Calculated properties

Compound, Symmetry, Method, Remark, Result
TlInP2, P-421m, r²SCAN+rVV10, -, theoretical smallest direct gap 1.13 eV
CsInSn2Te6, P1, r2SCAN, -, atomic volume 41 Å³/atom
Na2Dy2O(PO4)2, I-42m, r2SCAN, 4f moments left out, total magnetic moment per atom 0.0 μB per atom
Hf5Sn2Te4S8, C2/m, r²SCAN+rVV10, -, atomic volume 28 Å³/atom
TlVF3, Pm-3m, r²SCAN+rVV10, -, total magnetic moment per atom 0.0 μB per atom
NiPS, P21/c, DD-r²SCANH, -, "bandgap difference (lowest direct − fundamental, DD-r2SCANH) 0.26 eV"
Li2MnF4, Pc, PBE, -, maximum local moment m_max 3.99 μB; magnetisation μ_0M 0.00 T; energy advantage of parallel spin alignment over the best alternative arrangement -2 meV per magnetic atom
Cu3TeS3I, R3m, HSE06, -, theoretical VBM–CBM gap 1.7 eV